Simulation summary

orthorhombic Mo₂O₆V (space group Pmn2₁, No. 31); r²SCAN+U; net magnetic moment 0.6 μB per atom
SrBi3Fe3TiO12 (space group R3); r²SCAN+U; net magnetic moment 0.0 μB per atom
orthorhombic Ge₄LaY₂ (space group Immm, No. 71); r²SCAN; net magnetic moment 0.0 μB per atom
trigonal AlMo₂O₈Rb (space group P3̄m1, No. 164); r²SCAN+rVV10; net magnetic moment 0.0 μB per atom
tetragonal SiZr₃ (space group P4₂/n, No. 86); GGA-PBEsol; net magnetic moment 0.0 μB per atom
SrCa3Ti4O12 (space group Pm); r²SCAN; net magnetic moment 0.0 μB per atom
tetragonal Cs₂F₄Mn (space group I4/mmm, No. 139); r²SCAN+U; net magnetic moment 0.0 μB per atom
triclinic Cu₂₈La₃O₄₈Si (space group P1, No. 1); r²SCAN+U; net magnetic moment 0.0 μB per atom